DFT results

Calculations on neutral C on the Al site (next to 1 C and 3 N) in rhombohedral Al₆C₃N₂ (R-3m) (supercell of 33 atoms) with DFT-PBE (remark: doubtful: the moment doesn't fit the electron count, so bands are partly filled on this k-mesh) yield a theoretical widest gap near the Fermi level of 1.319 eV and a theoretical gap between filled and empty levels of 0.000 eV.

With r²SCAN+D3(BJ), we obtain for monoclinic InGaAl₂Se₂S₄ (Pm) (remark: doubtful: it includes the strain energy of another functional's geometry) an energy of mixing from InGaAl2Se6 and InGaAl2S6 in the Pm structure of 11.09 meV/atom.

With PBE+D3(BJ), we obtain for a 2D sheet of rhombohedral AgP₂BiSe₆ (R-3) (1L) a mean distance to the nearest neighbour of 2.336 Å, a height between the outermost atoms of 3.579 Å and a lattice constant a of 6.628 Å.

Calculations on Si-site Ge in a sheet of SnSiTe (Ge doping level: 5.56%) with DFT-r2SCAN (remark: doubtful) yield a density of states within about 0.4 eV of the Fermi level of 0.352 states/eV per atom.

With DFT-PBEsol, we obtain for trigonal Ti₄Al₂CN(10-10) (P-3m1) (d_slab = 13.0 Å) a mean distance to the nearest neighbour of 2.233 Å, a distance between the film's outermost nuclei of 11.81 Å and a shortest distance between two atoms of 2.002 Å.

Calculations on a neutral P vacancy (next to 1 Ga and 3 In) in GaIn2P2As (P3m1) (24-atom cell) with DFT-HSE06 (remark: doubtful) yield a net spin moment of the cell of 0.500 μB and a largest spin moment on one atom of 0.058 μB.

With SevenNet-0+D3(BJ) (machine-learned potential), we obtain for NaCl-type CsF(110) (d_slab = 6.3 Å) a surface energy of 0.41 J/m².

Calculations on cubic Mg₂Ge(111) (d_slab = 14.7 Å) with DFT-r2SCAN yield an electron affinity of 2.60 eV.

Calculations on Co-site Pt in fluorite-type CoSi₂ (1 in every 8 substituted) with DFT-PBEsol yield a lattice constant a of 5.364 Å, a mean distance from the doped site to its 8 nearest neighbours of 2.454 Å and a change in volume per atom of 2.971 %.

With vdW-DF2, we obtain for S-site As (site 2 of 4) in monoclinic HfSn₃S₈ (P2/m) (As doping level: 12.5%) (remark: doubtful) a net spin moment of the cell of 0.000 μB and a largest spin moment on one atom of 0.000 μB.

Calculations on rhombohedral SnP₃(10-11) (R-3m) (d_slab = 10.9 Å) with PBE+D3 yield a work function of 4.25 eV.

With DFT-PBE, we obtain for a neutral Ge vacancy defect (site 1 of 2) in monoclinic ordered Ge₀.₇₅Si₀.₂₅O₂ (P2/m) (relative to the pure elements, supercell of 48 atoms) a formation energy of 10.89 eV.